Calculated properties

We ran r²SCAN on rhombohedral Ag₈Cu(0001) surface (space group R3̄, no. 148) (6.9 Å slab) and found that its avg. NN distance rNN is 2.810 Å, its slab thickness between the outermost nuclei is 4.562 Å and its min. internuclear distance is 2.805 Å.
When a (10-11) film of SiO2 (about 14 Å thick, with S for the outermost O) is calculated with GGA-PBEsol, the avg. NN distance rNN is 1.646 Å, the thickness excluding van der Waals radii is 13.23 Å and the shortest interatomic distance between a substituted site and the remainder of the film is 2.117 Å.
We ran HSE on the (110) surface of BaYAgSe3 (space group Cmcm) (12.1 Å film) and found that its avg. NN distance rNN is 2.737 Å, its slab thickness between the outermost nuclei is 11.84 Å and its min. internuclear distance is 2.572 Å.
When orthorhombic Ti₃AlO(110) surface (space group Cmcm, no. 63) (11.6 Å slab) is calculated with r²SCAN, the avg. NN distance rNN is 2.173 Å, the slab thickness between the outermost nuclei is 10.41 Å and the min. internuclear distance is 1.939 Å.
We ran HSE on tetragonal RaAgPoF(100) surface (space group P4/nmm, no. 129) (7.0 Å slab) and found that its avg. NN distance rNN is 2.747 Å, its slab thickness between the outermost nuclei is 5.229 Å and its min. internuclear distance is 2.594 Å.
When rhombohedral AgAlS₂(101̄0) surface (space group R3̄m, no. 166) (10.1 Å slab) is calculated with r²SCAN, the avg. NN distance rNN is 2.356 Å, the slab thickness between the outermost nuclei is 9.400 Å and the min. internuclear distance is 2.229 Å.
We ran r²SCAN on tetragonal Sc₄PdIn₃(110) surface (space group P4/mmm, no. 123) (11.6 Å slab) and found that its avg. NN distance rNN is 2.963 Å, its slab thickness between the outermost nuclei is 9.465 Å and its min. internuclear distance is 2.619 Å.
We ran r²SCAN on tetragonal YTe₂(100) surface (space group P4/nmm, no. 129) (11.0 Å slab) and found that its avg. NN distance rNN is 3.091 Å, its slab thickness between the outermost nuclei is 10.03 Å and its min. internuclear distance is 3.027 Å.
We ran GGA-PBEsol on monoclinic Ge₃Se₄(110) surface (space group C2/m, no. 12) (10.7 Å slab) and found that its avg. NN distance rNN is 2.479 Å, its slab thickness between the outermost nuclei is 9.555 Å and its min. internuclear distance is 2.386 Å.
We ran r²SCAN on monoclinic Ag₄Zn₂Ga₅(001) surface (space group C2/m, no. 12) (18.9 Å slab) and found that its avg. NN distance rNN is 2.696 Å, its slab thickness between the outermost nuclei is 18.00 Å and its min. internuclear distance is 2.612 Å.
We ran r²SCAN on orthorhombic LaNi₂Al₅(010) surface (space group Immm, no. 71) (7.0 Å slab) and found that its avg. NN distance rNN is 2.467 Å, its slab thickness between the outermost nuclei is 5.920 Å and its min. internuclear distance is 2.296 Å.
When monoclinic Zr₂Ti₂C₃(001) surface (space group C2/m, no. 12) (15.8 Å slab) is calculated with r²SCAN, the avg. NN distance rNN is 2.148 Å, the slab thickness between the outermost nuclei is 14.11 Å and the min. internuclear distance is 2.030 Å.
We ran r²SCAN on monoclinic Y₃Ag₈(110) surface (space group C2/m, no. 12) (7.6 Å slab) and found that its avg. NN distance rNN is 2.831 Å, its slab thickness between the outermost nuclei is 6.426 Å and its min. internuclear distance is 2.698 Å.
We ran r²SCAN on monoclinic Zr₂CoGa(010) surface (space group P2₁/m, no. 11) (5.6 Å slab) and found that its avg. NN distance rNN is 2.513 Å, its slab thickness between the outermost nuclei is 4.153 Å and its min. internuclear distance is 2.423 Å.
When tetragonal Nb₅Ga₃(101) surface (space group I4/mcm, no. 140) (9.0 Å slab) is calculated with r²SCAN, the avg. NN distance rNN is 2.658 Å, the slab thickness between the outermost nuclei is 7.524 Å and the min. internuclear distance is 2.547 Å.
When B1 ThC(001) surface (13.2 Å slab) is calculated with r²SCAN, the avg. NN distance rNN is 2.527 Å, the slab thickness between the outermost nuclei is 10.59 Å and the min. internuclear distance is 2.465 Å.